DFT results

Co₃PtRh (R3m, no. 160)
functional: LDA (VWN)
net magnetic moment: 1.12 μB per atom

RbNa5S6 (Amm2)
functional: HSE06@PBE
calculated smallest direct gap: 2.845 eV

Te (C2/m)
functional: r2SCAN
remark: doubtful: the k-mesh, or the interpolation on it, may be too coarse
density of states within about 0.2 eV of the Fermi level: 0.133 states/eV per atom

BaLi₂O₅Y (P4/mmm, no. 123)
functional: PBE
density of states within about 0.2 eV of the Fermi level: 1.063 states/eV per atom

CaP₆ (Pm-3m, no. 221)
functional: LDA
volume: 25.6 Å³ per atom

CdCeNi₄ (F-43m, no. 216), +0.75% [001] uniaxial strain
functional: PBE
density: 9.073 g/cm³
mean distance to the nearest neighbour: 2.630 Å
shortest distance from Cd to its first shell of neighbours: 2.931 Å
longest distance from Cd to its first shell of neighbours: 3.071 Å
mean transverse strain: -0.275 %

CoNi₃Pt₈ (Pm-3m, no. 221)
functional: PBE
formation energy: 0.21 eV per atom

B2 HfOs
functional: r2SCAN
calculated band gap: 0.00 eV

ordered In₀.₂₅Ga₀.₇₅Se (Cm, no. 8), +1.5% [100] uniaxial strain
functional: PBE+D3
hole mass (harmonic mean over directions): 0.212 m_e

I₃In₄Sb₃ (P2/m, no. 10), -1.5% biaxial strain parallel to (001)
functional: WC
density of states at the Fermi level: 0.346 states/eV per atom
energy relative to the unstrained cell: 2.013 meV/atom
mean in-plane stress, positive in tension: -0.731 GPa

ordered CsBr₀.₇₅Cl₀.₂₅ (Im-3m, no. 229)
functional: LDA
mean electronic relative permittivity: 3.166
long-wavelength refractive index (mean over directions): 1.779
birefringence (extraordinary less ordinary index): 0.000

Cs2PdF6 (Fm-3m)
functional: PET-MAD-S 1.6+D3(BJ) (machine-learned potential)
lowest optical phonon at the zone centre (negative if imaginary): 72.21 cm⁻¹

Te₂Zr, free-standing 2D crystal
functional: PBE+SOC
calculated band gap: 0.00 eV

InGaNBi (P3m1), +3.38% shear strain between [11-20] and [1-100]
functional: rev-vdW-DF2
mean distance to the nearest neighbour: 2.246 Å
shortest distance from Ga to its first shell of neighbours: 1.927 Å
longest distance from Ga to its first shell of neighbours: 1.927 Å

RuNiGe2 (P21), at 12 GPa
functional: r2SCAN
volume: 12.6 Å³ per atom

ordered Li₂Ge₀.₅Si₀.₅Te₃ (Cm, no. 8)
functional: r2SCAN+rVV10
remark: doubtful: it includes the strain energy of another functional's geometry
formation energy: -0.59 eV per atom

AuCuSn₂ (Pnnm, no. 58), +1.5% biaxial strain parallel to (100)
functional: PBE
volume: 22.1 Å³ per atom

S₄VW (P-6m2, no. 187)
functional: PBE+D3(BJ)
volume: 16.9 Å³ per atom

Mg3ZnO4 (C2/m), -3.6% biaxial strain in the (001) plane
functional: vdW-DF-C09
remark: doubtful
hole mass (harmonic mean over directions): 1.443 m_e

Li₅O₅Ta (C2/m, no. 12), -0.8% [100] uniaxial strain
functional: rSCAN
mean electron effective mass: 0.96 electron masses

PbGeSSe (Pmn21), +4.5% shear strain between [001] and [100]
functional: GLLB-SC
mean electron effective mass: 0.27 electron masses

HNaS (P2₁/m, no. 11)
functional: r2SCAN+rVV10
calculated band gap: 3.94 eV

cubic CaO₃Zr (Pm-3m, no. 221), pressure: 3 GPa
functional: GW (G₀W₀@PBE)
calculated band gap: 5.16 eV

ordered Ge₀.₁₂₅Si₀.₈₇₅C (P3m1, no. 156), -1% [0001] uniaxial strain
functional: r2SCAN
mean transverse strain: 0.088 %